First-principles data

## YNiCu in P-6m2
DFT-r2SCAN results
mean net atomic charge of Y from Bader analysis: 1.70 e
mean net atomic charge of Ni from Bader analysis: -0.93 e
mean net atomic charge of Cu from Bader analysis: -0.77 e

## ZrTa3C4 in I4/mmm
DFT-r2SCAN results
mean net atomic charge of Zr from Bader analysis: 1.98 e
mean net atomic charge of Ta from Bader analysis: 2.00 e
mean net atomic charge of C from Bader analysis: -2.00 e

## Ca4Pd3Ge in #25
DFT-r2SCAN results
mean net atomic charge of Ca from Bader analysis: 1.35 e
mean net atomic charge of Pd from Bader analysis: -1.42 e
mean net atomic charge of Ge from Bader analysis: -1.16 e

## Mn2WAl in #225
DFT-r2SCAN results
mean net atomic charge of Mn from Bader analysis: -0.08 e
mean net atomic charge of W from Bader analysis: -0.66 e
mean net atomic charge of Al from Bader analysis: 0.81 e